Calculated properties

formula; system; functional; remark; result
gaseous Re(OH)2⁺; triplet, cation of: dihydroxorhenium; ωB97X-D3(BJ); a ground state's spin is unsure; "Re-O distance (center to ligand) 1.768 Å; O-Re-O angle 180 degrees"
gaseous ReOF4⁻; singlet, anion of: tetrafluorooxorhenium; ωB97X-D3(BJ); -; "Re-O distance 1.660 Å; Re-F distance (center to ligand) 1.932 Å; smallest F-Re-F angle 83 degrees; largest F-Re-F angle 138 degrees; F-Re-O angle 111 degrees"
gaseous ReO2F; name: fluorodioxorhenium; ωB97X-D3(BJ); -; "Re-O distance (center to ligand) 1.673 Å; Re-F distance 1.838 Å; F-Re-O angle 124 degrees; O-Re-O angle 112 degrees"